Simulation summary

La3YZn3Ga (space group R3m)
functional: r2SCAN-L
density of states within about 0.4 eV of the Fermi level: 0.926 states/eV per atom

orthorhombic ZnP₂ (space group #33), (010) surface, 5.1 Å thick film
functional: PET-MAD-S 1.6 (machine-learned potential)
surface energy: 0.93 J/m2

tetragonal AcZn₂PN₄ (space group #121), neutral P antisite on the Zn site (PZn), 32-atom supercell
functional: DD-r2SCANH
theoretical widest gap near the Fermi level: 1.898 eV
theoretical gap between filled and empty levels: 1.898 eV
net spin moment of the cell: 1 μB
largest spin moment on one atom: 0.183 μB

CsLaTe2 (space group R-3m), (11-20) surface, 14.1 Å film
functional: r2SCAN+D3(BJ)-ATM
surface energy: 0.51 J/m2

fergusonite LuNbO4 (space group C2/c), (010) surface, 16.2 Å film
functional: HISS+SOC
theoretical band gap: 5.75 eV

trigonal Ga₃NPAs (space group #156), neutral Ga vacancy (VGa) (site 4 of 6), 36-atom supercell
functional: LDA
theoretical gap between filled and empty levels: 0.000 eV

tetragonal YSc₇N₈ (space group #123)
functional: r²SCAN
lattice constant a: 3.228 Å
lattice constant c: 18.18 Å

tetragonal BaSr₂Ca₃ (space group #123), (110) surface, 9.7 Å thick film
functional: HSE06
remark: doubtful: the cells may differ in a second way, such as a distortion that only some of them made, so their differences needn't come from the stated change
work function: 2.52 eV

tetragonal BaCo₂Ge₂ (space group #139), (100) surface, 9.9 Å thick film
functional: LDA
remark: doubtful: it includes the strain energy of another functional's geometry
surface energy: 1.53 J/m2

tetragonal ScSi₂TaO₈ (space group #82)
functional: DSH
theoretical widest gap near the Fermi level: 6.406 eV
theoretical gap between filled and empty levels: 6.406 eV

In6PAs2Sb3 (space group Cm)
functional: HISS
theoretical gap between filled and empty levels: 0.033 eV

tetragonal La₃SnO₂ (space group #139), substitutional P impurity at the O site (PO), substitution level 1/10
functional: PBEsol
density of states within about 0.4 eV of the Fermi level: 0.411 states/eV per atom